Compound; Space group; Method; Remark; V/N [Å^3/atom]
LiMnBi2; P4/nmm; DFT (PBEsol); not the ground state; 23